Relaxed structures from a DFT study of a neutral In atom on Si's site in H-covered Si(001)-2×1, strained by −1.5% in its plane

They can include metastable forms, forms that only their symmetry keeps from distorting, and reference structures, such as a clean host or a free molecule. Many lattices were held, and may come from another functional. Learned potentials proposed many of the starting structures, and made any amorphous part.

A slab (48 H, 1 In and 223 Si atoms, net moment 1 μB), relaxed in r2SCAN+rVV10 with the first 64 atoms held:
272
Lattice="15.1441 0 0 0 15.1441 0 0 0 32.5" pbc="T T F"
H 1.122 1.893 6
H 2.664 1.893 6
H 4.908 1.893 6
H 6.45 1.893 6
H 8.694 1.893 6
H 10.236 1.893 6
H 12.48 1.893 6
H 14.022 1.893 6
H 1.122 5.679 6
H 2.664 5.679 6
H 4.908 5.679 6
H 6.45 5.679 6
H 8.694 5.679 6
H 10.236 5.679 6
H 12.48 5.679 6
H 14.022 5.679 6
H 1.122 9.465 6
H 2.664 9.465 6
H 4.908 9.465 6
H 6.45 9.465 6
H 8.694 9.465 6
H 10.236 9.465 6
H 12.48 9.465 6
H 14.022 9.465 6
H 1.122 13.251 6
H 2.664 13.251 6
H 4.908 13.251 6
H 6.45 13.251 6
H 8.694 13.251 6
H 10.236 13.251 6
H 12.48 13.251 6
H 14.022 13.251 6
Si 0 1.893 6.98
Si 3.786 1.893 6.98
Si 7.572 1.893 6.98
Si 11.358 1.893 6.98
Si 0 5.679 6.98
Si 3.786 5.679 6.98
Si 7.572 5.679 6.98
Si 11.358 5.679 6.98
Si 0 9.465 6.98
Si 3.786 9.465 6.98
Si 7.572 9.465 6.98
Si 11.358 9.465 6.98
Si 0 13.251 6.98
Si 3.786 13.251 6.98
Si 7.572 13.251 6.98
Si 11.358 13.251 6.98
Si 0 0 8.354
Si 3.786 0 8.354
Si 7.572 0 8.354
Si 11.358 0 8.354
Si 0 3.786 8.354
Si 3.786 3.786 8.354
Si 7.572 3.786 8.354
Si 11.358 3.786 8.354
Si 0 7.572 8.354
Si 3.786 7.572 8.354
Si 7.572 7.572 8.354
Si 11.358 7.572 8.354
Si 0 11.358 8.354
Si 3.786 11.358 8.354
Si 7.572 11.358 8.354
Si 11.358 11.358 8.354
Si 1.893 0.001 9.718
Si 5.679 0 9.727
Si 9.465 0 9.72
Si 13.251 0 9.727
Si 1.893 3.786 9.72
Si 5.679 3.786 9.727
Si 9.465 3.786 9.72
Si 13.251 3.786 9.727
Si 1.893 7.572 9.719
Si 5.679 7.572 9.727
Si 9.465 7.572 9.72
Si 13.251 7.572 9.727
Si 1.893 11.357 9.718
Si 5.679 11.358 9.727
Si 9.465 11.358 9.72
Si 13.251 11.359 9.727
Si 1.894 1.893 11.088
Si 5.679 1.893 11.101
Si 9.467 1.893 11.089
Si 13.253 1.893 11.101
Si 1.893 5.679 11.087
Si 5.678 5.679 11.101
Si 9.466 5.679 11.089
Si 13.253 5.679 11.101
Si 1.893 9.465 11.088
Si 5.678 9.466 11.101
Si 9.465 9.466 11.089
Si 13.253 9.466 11.101
Si 1.894 13.251 11.082
Si 5.678 13.251 11.102
Si 9.466 13.251 11.088
Si 13.253 13.251 11.102
Si 0.01 1.893 12.468
Si 3.779 1.893 12.468
Si 7.58 1.893 12.466
Si 11.353 1.893 12.467
Si 0.01 5.679 12.466
Si 3.777 5.679 12.466
Si 7.579 5.679 12.466
Si 11.352 5.679 12.466
Si 0.009 9.465 12.468
Si 3.778 9.466 12.468
Si 7.578 9.466 12.466
Si 11.352 9.466 12.467
Si 0.014 13.251 12.463
Si 3.775 13.251 12.463
Si 7.581 13.251 12.465
Si 11.352 13.251 12.467
Si 7.585 -0.001 13.839
Si 11.35 -0.001 13.84
Si 0.017 3.786 13.839
Si 3.773 3.787 13.839
Si 7.583 3.786 13.838
Si 11.351 3.786 13.839
Si 0.016 7.571 13.839
Si 3.772 7.571 13.839
Si 7.582 7.572 13.838
Si 11.35 7.573 13.839
Si 0.019 11.36 13.838
Si 3.77 11.361 13.837
Si 7.584 11.359 13.84
Si 11.349 11.359 13.841
Si 0.02 15.141 13.837
Si 3.77 15.142 13.837
Si 1.895 0.003 15.243
Si 9.467 0 15.234
Si 1.895 3.787 15.241
Si 5.678 3.787 15.185
Si 9.467 3.786 15.231
Si 13.257 3.786 15.186
Si 1.894 7.571 15.241
Si 5.676 7.572 15.185
Si 9.466 7.572 15.231
Si 13.256 7.572 15.186
Si 1.895 11.355 15.243
Si 5.674 11.366 15.181
Si 9.466 11.358 15.235
Si 13.258 11.365 15.183
Si 5.676 15.137 15.181
Si 13.26 15.136 15.181
Si 5.667 1.887 16.538
Si 13.268 1.885 16.538
Si 5.674 5.68 16.55
Si 5.666 9.473 16.537
Si 13.267 9.472 16.54
Si 1.895 1.898 16.629
Si 9.466 1.896 16.619
Si 1.894 5.679 16.627
Si 9.466 5.679 16.615
Si 13.259 5.679 16.55
Si 1.894 9.46 16.629
Si 9.466 9.462 16.62
Si 1.895 13.251 16.622
Si 5.679 13.252 16.556
Si 9.467 13.251 16.621
Si 13.256 13.251 16.557
Si 7.522 1.886 17.936
Si 11.411 1.881 17.934
Si 7.535 5.68 17.947
Si 11.397 5.678 17.947
Si 7.521 9.477 17.935
Si 11.41 9.473 17.937
Si 3.825 1.9 17.967
Si 15.109 1.9 17.967
Si 3.823 5.68 17.966
Si 15.111 5.679 17.967
Si 3.824 9.459 17.967
Si 15.109 9.459 17.967
Si 11.393 13.25 17.96
Si 3.821 13.252 17.964
Si 7.541 13.253 17.96
Si 15.114 13.251 17.964
Si 3.836 0.003 19.335
Si 7.522 0.008 19.334
Si 11.41 0.005 19.334
Si 15.099 0.003 19.335
Si 3.847 3.793 19.348
Si 7.497 3.778 19.313
Si 11.436 3.773 19.31
Si 15.087 3.792 19.348
Si 3.847 7.567 19.348
Si 7.496 7.584 19.311
Si 11.436 7.58 19.313
Si 15.088 7.567 19.349
Si 3.836 11.356 19.335
Si 7.522 11.353 19.334
Si 11.411 11.351 19.335
Si 15.099 11.356 19.335
Si 9.468 3.691 20.488
Si 9.465 7.671 20.487
Si 1.895 0.003 20.614
Si 9.466 0.002 20.604
Si 1.895 3.785 20.61
Si 1.896 7.574 20.61
Si 1.896 11.356 20.614
Si 9.466 11.357 20.604
Si 5.68 0.006 20.802
Si 13.254 0.005 20.801
Si 5.69 3.804 20.83
Si 13.243 3.803 20.829
Si 5.69 7.557 20.83
Si 13.244 7.557 20.83
Si 5.679 11.355 20.803
Si 13.255 11.354 20.802
Si 1.896 5.679 21.94
Si 1.897 13.252 21.949
Si 9.468 13.252 21.948
Si 1.896 1.896 21.953
Si 9.467 1.904 21.957
Si 1.896 9.463 21.954
Si 9.467 9.455 21.958
In 9.466 5.678 22.084
Si 5.685 1.898 22.213
Si 13.25 1.896 22.213
Si 5.684 9.463 22.214
Si 13.25 9.463 22.214
Si 5.681 13.252 22.202
Si 13.256 13.252 22.202
Si 5.687 5.68 22.28
Si 13.248 5.679 22.279
Si 0.129 5.679 23.446
Si 3.662 5.68 23.448
Si 7.677 13.253 23.449
Si 11.259 13.253 23.448
Si 0.105 1.897 23.46
Si 3.686 1.898 23.46
Si 7.681 1.917 23.462
Si 11.254 1.915 23.462
Si 7.681 9.445 23.463
Si 11.254 9.444 23.463
Si 0.106 9.462 23.46
Si 3.686 9.462 23.461
Si 0.107 13.252 23.455
Si 3.686 13.252 23.455
Si 7.528 5.682 23.731
Si 11.406 5.68 23.729
Si 0.697 0.001 24.696
Si 3.097 0.002 24.696
Si 8.269 0.007 24.681
Si 10.667 0.006 24.681
Si 0.697 3.79 24.7
Si 3.093 3.79 24.701
Si 0.697 7.569 24.7
Si 3.093 7.569 24.701
Si 0.697 11.358 24.696
Si 3.096 11.359 24.697
Si 8.268 11.355 24.682
Si 10.666 11.355 24.681
Si 8.257 3.753 24.811
Si 10.679 3.752 24.811
Si 8.257 7.609 24.813
Si 10.68 7.608 24.812
H 7.712 0.004 26.066
H 11.224 0.003 26.066
H 0.129 3.795 26.079
H 3.66 3.794 26.081
H 0.129 7.564 26.08
H 3.659 7.565 26.082
H 0.139 11.363 26.08
H 3.653 11.364 26.081
H 7.711 11.358 26.066
H 11.223 11.358 26.065
H 0.139 15.141 26.08
H 3.654 15.142 26.08
H 7.757 3.542 26.204
H 11.18 3.542 26.203
H 7.757 7.82 26.205
H 11.181 7.82 26.204

A slab (48 H, 1 In and 223 Si atoms, net moment 1 μB), relaxed in r2SCAN+rVV10 with the first 64 atoms held:
272
Lattice="15.1441 0 0 0 15.1441 0 0 0 32.5" pbc="T T F"
H 1.122 1.893 6
H 2.664 1.893 6
H 4.908 1.893 6
H 6.45 1.893 6
H 8.694 1.893 6
H 10.236 1.893 6
H 12.48 1.893 6
H 14.022 1.893 6
H 1.122 5.679 6
H 2.664 5.679 6
H 4.908 5.679 6
H 6.45 5.679 6
H 8.694 5.679 6
H 10.236 5.679 6
H 12.48 5.679 6
H 14.022 5.679 6
H 1.122 9.465 6
H 2.664 9.465 6
H 4.908 9.465 6
H 6.45 9.465 6
H 8.694 9.465 6
H 10.236 9.465 6
H 12.48 9.465 6
H 14.022 9.465 6
H 1.122 13.251 6
H 2.664 13.251 6
H 4.908 13.251 6
H 6.45 13.251 6
H 8.694 13.251 6
H 10.236 13.251 6
H 12.48 13.251 6
H 14.022 13.251 6
Si 0 1.893 6.98
Si 3.786 1.893 6.98
Si 7.572 1.893 6.98
Si 11.358 1.893 6.98
Si 0 5.679 6.98
Si 3.786 5.679 6.98
Si 7.572 5.679 6.98
Si 11.358 5.679 6.98
Si 0 9.465 6.98
Si 3.786 9.465 6.98
Si 7.572 9.465 6.98
Si 11.358 9.465 6.98
Si 0 13.251 6.98
Si 3.786 13.251 6.98
Si 7.572 13.251 6.98
Si 11.358 13.251 6.98
Si 0 0 8.354
Si 3.786 0 8.354
Si 7.572 0 8.354
Si 11.358 0 8.354
Si 0 3.786 8.354
Si 3.786 3.786 8.354
Si 7.572 3.786 8.354
Si 11.358 3.786 8.354
Si 0 7.572 8.354
Si 3.786 7.572 8.354
Si 7.572 7.572 8.354
Si 11.358 7.572 8.354
Si 0 11.358 8.354
Si 3.786 11.358 8.354
Si 7.572 11.358 8.354
Si 11.358 11.358 8.354
Si 1.894 0 9.721
Si 5.679 0 9.725
Si 9.465 0 9.721
Si 13.251 0 9.72
Si 1.893 3.786 9.721
Si 5.679 3.786 9.727
Si 9.465 3.785 9.721
Si 13.251 3.785 9.727
Si 1.893 7.572 9.721
Si 5.679 7.572 9.727
Si 9.465 7.572 9.721
Si 13.251 7.572 9.726
Si 1.893 11.359 9.721
Si 5.679 11.359 9.727
Si 9.465 11.359 9.721
Si 13.251 11.359 9.727
Si 1.893 1.892 11.091
Si 5.679 1.891 11.101
Si 9.464 1.892 11.091
Si 13.252 1.887 11.095
Si 1.893 5.679 11.09
Si 5.679 5.679 11.101
Si 9.465 5.678 11.09
Si 13.251 5.679 11.099
Si 1.893 9.466 11.09
Si 5.679 9.465 11.101
Si 9.465 9.466 11.09
Si 13.251 9.465 11.099
Si 1.894 13.253 11.091
Si 5.679 13.253 11.101
Si 9.465 13.252 11.091
Si 13.25 13.257 11.095
Si 0.004 1.887 12.465
Si 3.781 1.891 12.469
Si 7.577 1.89 12.469
Si 11.356 1.885 12.462
Si 0.005 5.678 12.466
Si 3.78 5.679 12.467
Si 7.578 5.678 12.467
Si 11.353 5.678 12.466
Si 0.005 9.466 12.466
Si 3.78 9.466 12.467
Si 7.578 9.465 12.467
Si 11.353 9.466 12.467
Si 0.002 13.259 12.462
Si 3.781 13.254 12.469
Si 7.577 13.253 12.469
Si 11.354 13.257 12.465
Si 0.013 0 13.847
Si 3.777 0.001 13.848
Si 7.581 0 13.848
Si 11.345 0 13.847
Si 0.004 3.78 13.832
Si 3.777 3.785 13.84
Si 7.582 3.784 13.839
Si 11.358 3.777 13.828
Si 0.009 7.572 13.838
Si 3.775 7.573 13.84
Si 7.584 7.572 13.84
Si 11.349 7.572 13.838
Si 0.001 11.367 13.828
Si 3.777 11.36 13.84
Si 7.581 11.359 13.84
Si 11.354 11.364 13.832
Si 1.897 0.003 15.246
Si 5.679 0 15.203
Si 13.251 0 15.196
Si 1.885 3.778 15.22
Si 5.679 3.788 15.195
Si 9.478 3.768 15.214
Si 13.252 3.786 15.192
Si 1.891 7.575 15.231
Si 5.679 7.572 15.189
Si 9.468 7.57 15.231
Si 13.251 7.572 15.193
Si 1.88 11.376 15.214
Si 5.679 11.356 15.195
Si 9.473 11.366 15.22
Si 13.25 11.358 15.192
Si 9.461 15.141 15.246
Si 1.899 1.901 16.625
Si 5.68 1.898 16.567
Si 9.461 1.894 16.623
Si 13.252 1.895 16.56
Si 1.883 5.666 16.595
Si 5.681 5.683 16.561
Si 9.486 5.654 16.586
Si 13.253 5.68 16.559
Si 1.872 9.49 16.585
Si 5.678 9.461 16.561
Si 9.476 9.478 16.595
Si 13.249 9.465 16.559
Si 5.679 13.247 16.568
Si 9.459 13.244 16.625
Si 13.251 13.249 16.56
Si 1.897 13.25 16.624
Si 3.795 5.679 17.935
Si 7.576 5.659 17.921
Si 3.783 9.486 17.921
Si 7.564 9.465 17.935
Si 3.824 1.908 17.978
Si 7.537 1.896 17.977
Si 11.388 1.894 17.962
Si 15.116 1.9 17.962
Si 11.39 5.679 17.96
Si 15.117 5.686 17.961
Si 11.386 9.458 17.962
Si 15.112 9.465 17.96
Si 3.821 13.248 17.977
Si 7.535 13.237 17.978
Si 11.387 13.244 17.963
Si 15.115 13.25 17.962
Si 3.718 7.592 19.249
Si 3.835 0.005 19.349
Si 15.104 0.003 19.329
Si 7.529 3.8 19.349
Si 11.404 3.788 19.336
Si 15.103 3.794 19.337
Si 7.641 7.553 19.25
Si 11.416 7.568 19.345
Si 15.086 7.576 19.344
Si 3.83 11.344 19.349
Si 11.4 11.35 19.337
Si 15.099 11.356 19.336
Si 7.523 15.139 19.349
Si 11.398 15.141 19.329
Si 3.837 3.812 19.352
Si 7.522 11.332 19.352
Si 1.892 0.003 20.623
Si 1.895 3.797 20.625
Si 9.469 3.79 20.626
Si 1.87 7.58 20.622
Si 9.489 7.564 20.623
Si 9.464 11.347 20.625
Si 1.89 11.354 20.626
Si 9.466 15.141 20.623
Si 5.679 0 20.822
Si 13.251 0 20.779
Si 5.684 3.808 20.826
Si 13.253 3.789 20.795
In 5.679 7.573 20.826
Si 13.251 7.572 20.794
Si 5.675 11.336 20.825
Si 13.25 11.355 20.795
Si 1.893 1.9 21.957
Si 9.47 1.893 21.958
Si 1.909 5.686 21.972
Si 9.459 5.674 21.978
Si 1.9 9.469 21.978
Si 9.45 9.459 21.972
Si 9.466 13.244 21.957
Si 1.889 13.251 21.957
Si 5.683 1.902 22.241
Si 13.255 1.886 22.186
Si 13.254 5.682 22.2
Si 13.249 9.462 22.2
Si 5.676 13.242 22.241
Si 13.249 13.259 22.186
Si 5.695 5.557 22.427
Si 5.665 9.587 22.427
Si 0.092 1.89 23.449
Si 11.273 1.883 23.448
Si 0.086 13.261 23.448
Si 11.267 13.254 23.449
Si 3.67 1.91 23.479
Si 7.695 1.902 23.48
Si 0.1 5.68 23.459
Si 3.652 5.659 23.546
Si 11.269 5.675 23.465
Si 0.091 9.469 23.465
Si 7.707 9.486 23.547
Si 11.26 9.464 23.459
Si 3.664 13.242 23.48
Si 7.689 13.234 23.479
Si 7.722 5.64 23.56
Si 3.637 9.504 23.56
Si 0.68 0.002 24.697
Si 3.079 0.005 24.704
Si 0.632 3.777 24.714
Si 10.74 3.768 24.717
Si 0.662 7.574 24.716
Si 10.698 7.57 24.716
Si 0.619 11.376 24.717
Si 10.728 11.367 24.714
Si 8.28 15.139 24.704
Si 10.679 15.142 24.697
Si 8.352 3.747 24.776
Si 3.021 3.763 24.765
Si 3.059 7.575 24.764
Si 8.301 7.569 24.764
Si 3.007 11.397 24.775
Si 8.339 11.381 24.766
H 0.116 0.003 26.078
H 3.63 0.003 26.091
H 0.03 3.772 26.079
H 11.346 3.758 26.081
H 0.077 7.57 26.089
H 11.282 7.574 26.089
H 0.013 11.386 26.08
H 11.33 11.373 26.079
H 7.729 15.141 26.091
H 11.243 15.14 26.078
H 3.569 3.735 26.153
H 7.805 3.715 26.163
H 3.588 7.573 26.159
H 7.772 7.571 26.159
H 3.554 11.429 26.163
H 7.791 11.41 26.153

A slab (48 H, 1 In and 223 Si atoms, net moment 1 μB), relaxed in r2SCAN+rVV10 with the first 64 atoms held:
272
Lattice="15.1441 0 0 0 15.1441 0 0 0 32.5" pbc="T T F"
H 1.122 1.893 6
H 2.664 1.893 6
H 4.908 1.893 6
H 6.45 1.893 6
H 8.694 1.893 6
H 10.236 1.893 6
H 12.48 1.893 6
H 14.022 1.893 6
H 1.122 5.679 6
H 2.664 5.679 6
H 4.908 5.679 6
H 6.45 5.679 6
H 8.694 5.679 6
H 10.236 5.679 6
H 12.48 5.679 6
H 14.022 5.679 6
H 1.122 9.465 6
H 2.664 9.465 6
H 4.908 9.465 6
H 6.45 9.465 6
H 8.694 9.465 6
H 10.236 9.465 6
H 12.48 9.465 6
H 14.022 9.465 6
H 1.122 13.251 6
H 2.664 13.251 6
H 4.908 13.251 6
H 6.45 13.251 6
H 8.694 13.251 6
H 10.236 13.251 6
H 12.48 13.251 6
H 14.022 13.251 6
Si 0 1.893 6.98
Si 3.786 1.893 6.98
Si 7.572 1.893 6.98
Si 11.358 1.893 6.98
Si 0 5.679 6.98
Si 3.786 5.679 6.98
Si 7.572 5.679 6.98
Si 11.358 5.679 6.98
Si 0 9.465 6.98
Si 3.786 9.465 6.98
Si 7.572 9.465 6.98
Si 11.358 9.465 6.98
Si 0 13.251 6.98
Si 3.786 13.251 6.98
Si 7.572 13.251 6.98
Si 11.358 13.251 6.98
Si 0 0 8.354
Si 3.786 0 8.354
Si 7.572 0 8.354
Si 11.358 0 8.354
Si 0 3.786 8.354
Si 3.786 3.786 8.354
Si 7.572 3.786 8.354
Si 11.358 3.786 8.354
Si 0 7.572 8.354
Si 3.786 7.572 8.354
Si 7.572 7.572 8.354
Si 11.358 7.572 8.354
Si 0 11.358 8.354
Si 3.786 11.358 8.354
Si 7.572 11.358 8.354
Si 11.358 11.358 8.354
Si 1.893 0 9.714
Si 5.68 0 9.727
Si 9.465 0 9.719
Si 13.251 0 9.727
Si 1.893 3.785 9.72
Si 5.679 3.785 9.727
Si 9.465 3.786 9.721
Si 13.251 3.786 9.727
Si 1.893 7.572 9.719
Si 5.679 7.572 9.727
Si 9.465 7.572 9.721
Si 13.251 7.572 9.727
Si 1.893 11.359 9.72
Si 5.679 11.358 9.727
Si 9.465 11.358 9.721
Si 13.251 11.359 9.727
Si 1.895 1.888 11.083
Si 5.68 1.892 11.103
Si 9.466 1.892 11.089
Si 13.251 1.892 11.102
Si 1.893 5.679 11.087
Si 5.679 5.679 11.101
Si 9.465 5.679 11.09
Si 13.252 5.679 11.101
Si 1.893 9.465 11.087
Si 5.678 9.465 11.101
Si 9.465 9.465 11.09
Si 13.251 9.466 11.101
Si 1.892 13.256 11.083
Si 5.68 13.252 11.102
Si 9.466 13.252 11.089
Si 13.251 13.252 11.103
Si 0.012 1.885 12.461
Si 3.777 1.889 12.464
Si 7.581 1.892 12.469
Si 11.35 1.892 12.469
Si 0.009 5.678 12.466
Si 3.778 5.679 12.466
Si 7.579 5.679 12.468
Si 11.352 5.679 12.467
Si 0.009 9.465 12.466
Si 3.777 9.467 12.466
Si 7.578 9.465 12.468
Si 11.351 9.465 12.468
Si 0.01 13.256 12.464
Si 3.775 13.26 12.461
Si 7.581 13.252 12.469
Si 11.35 13.252 12.47
Si 0.013 -0.001 13.844
Si 3.776 0.002 13.845
Si 7.585 0 13.845
Si 11.348 0 13.845
Si 0.025 3.776 13.827
Si 3.769 3.781 13.832
Si 7.586 3.786 13.841
Si 11.348 3.786 13.841
Si 0.014 7.571 13.838
Si 3.772 7.573 13.838
Si 7.582 7.572 13.841
Si 11.349 7.572 13.84
Si 0.018 11.363 13.832
Si 3.763 11.369 13.827
Si 7.583 11.359 13.84
Si 11.346 11.358 13.842
Si 1.894 0.001 15.241
Si 5.682 0.004 15.197
Si 9.467 0 15.243
Si 1.895 3.787 15.238
Si 5.671 3.778 15.175
Si 9.467 3.792 15.24
Si 13.268 3.768 15.167
Si 1.893 7.572 15.239
Si 5.675 7.575 15.187
Si 9.466 7.572 15.234
Si 13.255 7.57 15.187
Si 1.892 11.358 15.238
Si 5.663 11.377 15.167
Si 9.464 11.352 15.241
Si 13.261 11.367 15.176
Si 13.251 15.141 15.197
Si 5.669 5.667 16.533
Si 13.278 5.653 16.522
Si 5.654 9.491 16.521
Si 13.263 9.477 16.534
Si 1.896 1.895 16.623
Si 5.682 1.899 16.559
Si 9.468 1.898 16.624
Si 13.255 1.892 16.557
Si 1.898 5.681 16.624
Si 9.469 5.687 16.628
Si 1.89 9.464 16.624
Si 9.462 9.457 16.629
Si 9.465 13.246 16.624
Si 13.251 13.246 16.559
Si 1.892 13.25 16.623
Si 5.678 13.252 16.557
Si 7.518 5.683 17.937
Si 11.433 5.658 17.92
Si 7.499 9.487 17.921
Si 11.413 9.462 17.938
Si 3.822 1.897 17.965
Si 7.543 1.909 17.967
Si 11.394 1.894 17.964
Si 15.113 1.894 17.965
Si 3.826 5.685 17.964
Si 15.113 5.68 17.963
Si 3.819 9.465 17.962
Si 15.106 9.46 17.964
Si 11.39 13.236 17.967
Si 15.111 13.248 17.965
Si 3.819 13.251 17.965
Si 7.539 13.251 17.964
Si 3.835 0.002 19.337
Si 7.524 0.007 19.335
Si 15.098 -0.001 19.337
Si 3.839 3.792 19.337
Si 7.528 3.81 19.344
Si 11.418 3.792 19.339
Si 15.101 3.788 19.338
Si 11.558 7.547 19.251
Si 3.824 7.576 19.348
Si 7.375 7.597 19.251
Si 15.109 7.569 19.348
Si 11.405 11.336 19.345
Si 3.832 11.357 19.338
Si 7.516 11.352 19.339
Si 15.094 11.353 19.337
Si 11.409 15.139 19.335
Si 1.895 0.001 20.615
Si 9.466 0.001 20.605
Si 1.898 3.788 20.615
Si 9.475 3.794 20.614
Si 1.895 7.573 20.613
In 9.466 7.574 20.584
Si 1.891 11.357 20.615
Si 9.458 11.351 20.614
Si 5.681 0.004 20.804
Si 5.682 3.795 20.808
Si 13.258 3.787 20.809
Si 5.65 7.581 20.819
Si 13.282 7.564 20.818
Si 5.675 11.358 20.809
Si 13.251 11.351 20.808
Si 13.252 15.142 20.804
Si 1.897 1.895 21.952
Si 9.471 1.893 21.955
Si 1.9 5.681 21.952
Si 1.89 9.464 21.952
Si 1.894 13.251 21.952
Si 9.464 13.253 21.956
Si 9.494 5.558 22.116
Si 9.441 9.587 22.117
Si 5.683 1.899 22.21
Si 13.255 1.892 22.211
Si 5.694 5.68 22.226
Si 13.252 5.67 22.233
Si 5.682 9.475 22.233
Si 13.24 9.465 22.225
Si 13.251 13.247 22.21
Si 5.68 13.253 22.211
Si 0.109 1.893 23.46
Si 3.686 1.895 23.46
Si 7.681 1.905 23.459
Si 11.258 1.898 23.462
Si 7.662 5.65 23.541
Si 0.114 5.676 23.461
Si 3.688 5.681 23.462
Si 0.102 9.465 23.461
Si 3.676 9.47 23.461
Si 11.273 9.496 23.542
Si 7.677 13.248 23.462
Si 11.253 13.241 23.459
Si 0.105 13.251 23.459
Si 3.683 13.251 23.46
Si 11.297 5.637 23.568
Si 7.637 9.509 23.568
Si 0.696 0 24.7
Si 3.096 0.001 24.699
Si 8.267 0.005 24.688
Si 0.7 3.785 24.704
Si 3.098 3.787 24.703
Si 0.696 7.572 24.702
Si 3.094 7.574 24.702
Si 8.264 7.574 24.739
Si 10.669 7.572 24.74
Si 0.692 11.359 24.703
Si 3.09 11.361 24.704
Si 10.667 15.141 24.688
Si 10.676 3.741 24.79
Si 8.264 3.754 24.778
Si 8.258 11.405 24.79
Si 10.67 11.392 24.779
H 0.137 0.001 26.083
H 3.654 0 26.083
H 7.71 0.005 26.073
H 0.14 3.782 26.087
H 3.659 3.783 26.085
H 0.136 7.57 26.086
H 3.654 7.576 26.086
H 7.738 7.561 26.136
H 11.196 7.584 26.137
H 0.13 11.363 26.085
H 3.65 11.363 26.087
H 11.224 15.141 26.073
H 11.218 3.631 26.177
H 7.708 3.658 26.161
H 7.716 11.515 26.177
H 11.226 11.488 26.161
